Sn3PtS6Se2 (P3m1, trigonal) by r2SCAN+rVV10 (remark: without LO-TO splitting) => highest-frequency Γ mode without LO–TO splitting 359 cm⁻¹
Y2InGaN4 (Amm2, orthorhombic) by DFT-LDA (remark: without LO-TO splitting) => highest-frequency Γ mode without LO–TO splitting 603 cm⁻¹
Bi4As2Se3 (P-3m1), -3% uniaxial strain along [1-100], other dimensions held by HSE06+D3 (remark: without LO-TO splitting) => highest-frequency Γ mode without LO–TO splitting 192 cm⁻¹
AgCuZnGeTe4 (I-4, tetragonal) by MACE-MPA-0 (machine-learned potential) (remark: without LO-TO splitting) => highest-frequency Γ mode without LO–TO splitting 191 cm⁻¹
MgY2Ag (Fm-3m, cubic) by N12 (remark: without LO-TO splitting) => highest-frequency Γ mode without LO–TO splitting 267 cm⁻¹
CsNa5Bi2 (P3m1, trigonal) by PET-MAD-S 1.6 (machine-learned potential) (remark: without LO-TO splitting) => highest-frequency Γ mode without LO–TO splitting 200 cm⁻¹
ZrCoSi2 (R-3m, rhombohedral) by PET-OMat-S (machine-learned potential) (remark: without LO-TO splitting) => highest-frequency Γ mode without LO–TO splitting 390 cm⁻¹
Rb2KAu3Bi2 (R-3m, rhombohedral), P = 3 GPa by r²SCAN (remark: without LO-TO splitting) => highest-frequency Γ mode without LO–TO splitting 167 cm⁻¹
titanium(I) fluoride (R-3m, rhombohedral), biaxially strained by +2% in the (0001) plane, cell otherwise fixed by rVV10 (remark: without LO-TO splitting) => highest-frequency Γ mode without LO–TO splitting 493 cm⁻¹
SrPtWO6 (P312, trigonal), in the unit cell of BaPtWO6 by r²SCAN (remark: without LO-TO splitting) => highest-frequency Γ mode without LO–TO splitting 739 cm⁻¹
Pb3SnSeTe3 (P4/mmm), +2% biaxial strain in the (001) plane by GAM (remark: without LO-TO splitting) => highest-frequency Γ mode without LO–TO splitting 108 cm⁻¹
Nb3WB4 (Cm) by HSE (remark: without LO-TO splitting) => highest-frequency Γ mode without LO–TO splitting 653 cm⁻¹
Rh3Al2In (P4/mmm, tetragonal) by PET-OMat-S (machine-learned potential) (remark: without LO-TO splitting) => highest-frequency Γ mode without LO–TO splitting 364 cm⁻¹
Sr2TiRuO6 (I4/m, tetragonal) by GGA-PBEsol (remark: without LO-TO splitting) => highest-frequency Γ mode without LO–TO splitting 801 cm⁻¹
Mg2AgInSe4 (I-42m, tetragonal), P = 2 GPa by GGA-PBEsol (remark: without LO-TO splitting) => highest-frequency Γ mode without LO–TO splitting 295 cm⁻¹
D03 Mn3Ga by HSE (remark: not the ground state; doubtful; without LO-TO splitting) => highest-frequency Γ mode without LO–TO splitting 225 cm⁻¹